First-principles data

Compound; Symmetry; Case; Method; Remark; Result
PbLiNa2; F-43m, #216; -; PET-OMAD-S (machine-learned potential); -; K0 18 GPa
Al7AuCa2; P4mm, #99; -; SG4; -; electronic density of states near the Fermi level (within about 0.2 eV) 0.236 states/eV per atom
GeSc2Te4; R-3m; +1.5% biaxial strain in the (0001) plane, other dimensions held; r2SCAN+rVV10; -; computed bandgap energy 0.99 eV
NiPt2W; I4/mmm, #139; constrained to the TaPt2Ni lattice; r2SCAN meta-GGA; -; "average nearest-neighbor distance ⟨dNN⟩ 2.725 angstrom; W-site bond length averaged over the 12 nearest neighbours 2.736 angstrom"
BiNb5; Cmmm, #65; -; DFT (PBEsol); -; electronic density of states near the Fermi level (within about 0.4 eV) 0.826 states/eV per atom
BiNO2F6; Cmmm, #65; P = 3 GPa; HSEsol; -; computed bandgap energy 5.15 eV
Ca3BBiO3; P63/mmc, #194; -; MACE-MPA-0+D3(BJ) (machine-learned potential); -; "elastic constant C44 34.07 GPa; Poisson's ratio νH in the Hill approximation 0.213; longitudinal wave velocity of the polycrystalline aggregate 4.909 km s⁻¹; transverse sound velocity vt of the polycrystalline aggregate 2.965 km s⁻¹; Debye characteristic temperature from elastic data 371.6 K"
ZnAuAgSiSe4; I-4, #82; -; HISS+SOC; -; computed bandgap energy 1.41 eV
SnLiAs; R-3m, #166; (10-10) in-plane biaxial strain of -3%; HSE06 hybrid DFT; -; computed bandgap energy 0.00 eV
PtMn2Cr; P4/mmm, #123; -; PBEsol+SOC; doubtful; net spin moment 0.47 Bohr magnetons per atom
W5Nb2; R-3m, #166; -; DFT-LDA; -; average volume per atom 15.9 A^3/atom
MgPb3S2Se2; R-3m, #166; -; DFT (PBEsol); -; "elastic constant C44 44.49 GPa; Poisson's ratio νH in the Hill approximation 0.290; longitudinal wave velocity of the polycrystalline aggregate 3.699 km s⁻¹; transverse sound velocity vt of the polycrystalline aggregate 2.012 km s⁻¹; Debye characteristic temperature from elastic data 228.8 K"
AlHfTi6; P-6m2, #187; -; optB88-vdW; -; formation energy -0.07 eV per atom
HgZn3STe3; P3m1; +1.6% biaxial strain in the (10-10) plane; DFT (PBEsol); -; average volume per atom 27.7 A^3/atom
Fr2GeCl4; I4/mmm; -; MS0; -; average volume per atom 35.4 A^3/atom
Mo2W; P-1, #2; (010) in-plane biaxial strain of -1.5%; DFT (PBEsol); -; lowest ω_opt(Γ) (< 0 if imaginary) 125.9 cm^-1
Cd2MgS2Se; I-4m2, #119; -; DFT (PBEsol); without LO-TO splitting; ω_max(Γ) 337 cm^-1
MgNaSb; F-43m, #216; -; MN15-L; -; directionally averaged hole effective mass (harmonic mean) 0.306 m₀
Lu2B3C; Imm2; -; DFT (PBEsol); -; lowest ω_opt(Γ) (< 0 if imaginary) 146.7 cm^-1
SnNiIn; F-43m, #216; -; DFT-LDA; -; average volume per atom 18.7 A^3/atom
AlYF6; Fm-3m, #225; (001) in-plane biaxial strain of -1.5%; r2SCAN meta-GGA; -; "lowest ω_opt(Γ) (< 0 if imaginary) -82.67 cm^-1; ⟨ε∞⟩ 1.896; orientationally averaged refractive index in the long-wavelength limit 1.377; birefringence Δn (ne − no) 0.002"
Al4InSb4As; R3m, #160; -; PET-OMat-S (machine-learned potential); -; K0 48 GPa
Ni2Sc2Si; Immm, #71; (001) in-plane biaxial strain of -2.25%; HSE06 hybrid DFT; -; "electronic density of states near the Fermi level (within about 0.2 eV) 0.520 states/eV per atom; E_strain 13.10 meV/atom; mean in-plane normal stress in the tension-positive convention -5.919 GPa"
Ta4CuAu2; Cmmm; -; DFT-LDA; -; electronic density of states near the Fermi level (within about 0.2 eV) 0.776 states/eV per atom